Simulation summary

At the r²SCAN+rVV10 level, α-quartz SiO2(0001) with 9.7 F per nm², after adsorbing 2.8 HF per nm² (1.44 nm² cell) (remark: a rebuilt layer, which a real surface needn't reach; from a provisional projection) shows an average Si-O back-bond ICOHP before surface modification (bonds that stay intact, surface Si that receives 1 added F) of -9.14 eV and a ⟨ICOHP⟩ of intact Si–O backbonds, after modification, surface Si with 1 added F of -9.23 eV.
According to r²SCAN+rVV10, a 6-atom Co cluster on hydroxylated monoclinic HfO2(-111), with 2.3 terminal OH and 2.3 bridging OH per nm² (lowest form found, unreacted with the surface) (remark: this method missed its lab check; rests on an intact structure that is metastable against reacting with the surface) has an energy gain per atom on clustering of isolated adatoms (positive if clustering is favorable) of 0.99 eV, an energy to remove one atom from the cluster as an isolated adatom of 1.10 eV, a cluster binding energy per atom with respect to atoms in vacuum (> 0 if bound) of 3.09 eV, a reaction energy for dissociation into adsorbed fragments of 4 and 2 atoms of 1.24 eV and a reaction energy for dissociation into adsorbed fragments of 3 and 3 atoms of 1.25 eV.
At the HSE06-D3(BJ)//r²SCAN+rVV10 level, the etch step (*Si)3CF + H(g) → (*Si)2CHF + *Si• (H• breaking the C-Si back bond, from the C side) on SiC (4H polytype, (0001̄) surface, each top C singly F-terminated) (A_cell = 0.98 nm²) (remark: not checked against measurements; on the hexagonally stacked one of this polytype's two terraces) shows a pre-reaction adsorption energy (negative = favorable) of -0.03 eV, a reaction energy from separated reactants to product of 0.12 eV and a ΔE_rxn (separated reactants → product, best site found) of -0.27 eV.
At the r2SCAN meta-GGA level, interstitially incorporated Ti in amorphous LaAlO₃ (charge 0 e, most stable site in each amorphous cell, cell-averaged) (remark: this method missed its lab check; a learned potential made the glass; charge or spin leaves the guest in some cells) shows a minimum interatomic distance to Ti of 1.93 angstrom.
At the HSE06 on r²SCAN+rVV10 geometries level, wurtzite AlN co-doped with Ca (16.7% of cation sites) and Ge (16.7% of cation sites) (zero external stress, single Al₃₂Ca₈Ge₈N₄₈ SQS cell, concerted ferroelectric switching via layered hexagonal geometry) shows a theoretical band gap (at the transition state) of 2.58 eV.
According to r2SCAN meta-GGA, a substitutional antimony impurity at the nickel site (Sb_Ni) in NiSi₂ (Fm3̄m, no. 225) (remark: not checked against measurements) has a heat of solution of antimony (references: bulk Sb and bulk Ni) of 6.15 eV.
According to r2SCAN meta-GGA, K_i at the core of the undissociated 60° dislocation in Si (Fd3̄m, no. 227) (Burgers vector 1/2⟨110⟩, line along ⟨110⟩, glide plane (111), core structure: glide set, with a 5/7 ring and its core atoms paired along the line, one defect per 15.4 Å of line) (remark: this method missed its lab check) has a defect–dislocation binding energy at E_F = E_V + 0.21 eV, positive for attraction of 4.51 eV and a defect–dislocation binding energy at E_F = E_V + 0.34 eV, positive for attraction of 4.51 eV.
At the r2SCAN meta-GGA level, an O atom (bonded to 2 In and 1 Ga; 3.66 Å from the defect) at an O vacancy holding one H (charge -1; as H on metal; the missing O was bonded to 2 In and 1 Ga; nearest metals Ga at 1.6 Å, In at 1.6 Å, In at 2.8 Å, Ga at 3.2 Å and Zn at 3.5 Å) in non-crystalline In–Ga–Zn oxide with [In]:[Ga]:[Zn] = 2:1:2 (remark: not checked against measurements; a learned potential made the glass; it may ionize in a larger cell; metals trap two of the electrons, and in HSE06 such forms are almost never as stable as charge +1; without the cell's charged background, about 0.2 eV higher per unit of positive charge; with the core hole its sign may differ) shows an initial-state O 1s core-level binding energy shift relative to the O average in the defect-free film of 0.16 eV and a defect-induced initial-state shift in the O 1s binding energy of the same atom of 0.18 eV.
At the r2SCAN meta-GGA level, a substitutional silicon impurity at the indium site neighboring a hydrogen interstitial (Si_In–Hᵢ) in ZB InP (charge 0, atom: P with 1 Si at 2.30 Å and 3 In at 2.59 Å, 2.3 Å from the defect) shows a net Bader charge on P in the ground state of -1.00 e and a Bader charge difference Δq of P (defective minus pristine crystal) of -0.18 e.
At the r²SCAN+rVV10 level, Hf in place of Zn at the 180° domain wall on (21-30) in wurtzite ZnO (an IDB* with a kink every 2½ cells, whose step moves those kinks, charge +2, one defect per 89 Å² of wall) (remark: not checked against measurements; uncorrected for its images' field, which can attract the wall) shows an easier-direction activation barrier for a domain-wall step across the defect of 0.088 eV, a ΔE‡ of the domain-wall step through the defect, harder direction of 0.090 eV, an overall energy barrier for the domain wall to pass the defect, easier direction of 0.792 eV and a highest overall energy barrier for domain-wall motion past the defect in the harder direction of 0.794 eV.
At the r²SCAN+rVV10 level, a 6-atom Ag cluster on bare CoSi2(111), ending in a Si-Co-Si trilayer (lowest heaped or upright form) shows a minimum Ag-Ag interatomic distance in the cluster of 2.76 angstrom, a closest contact with a surface Si atom of 2.54 angstrom, a q_B(cluster) of 0.03 e, a total Hirshfeld spin moment of the cluster of 0.0 μB and an adhesion energy relative to the free cluster frozen in its supported geometry (positive = bound) of 9.59 eV.
At the r2SCAN meta-GGA level, helium trapped by the nickel vacancy in NiAl (Pm3̄m, no. 221) (8 Al and 6 Ni around the helium atom) (remark: rough, from a coarse k-mesh) shows a V_rel of 1.4 Å³.